Simulation summary

| crystal | symmetry | case | functional | remark | result |
|---|---|---|---|---|---|
| Zr6CN | No. 163 | B substitutional on N, 1 in 4 | DFT-r2SCAN | - | DOS near E_F (about ±0.4 eV) 0.872 states/eV per atom |
| Al12Cu4IrAgPt2 | No. 8 | - | rev-vdW-DF2 | - | DOS near E_F (about ±0.4 eV) 0.196 states/eV per atom |
| HfCo2BSi | I4mm | - | PET-OMat-S (machine-learned potential) | - | V/N 11.7 Å3/atom |
| Ni6SiSb | No. 123 | Cu substitutional on Si, 1 in 4 | rMS-RPBEl | doubtful: it includes the strain energy of another functional's geometry | energy of substitution 1.80 eV |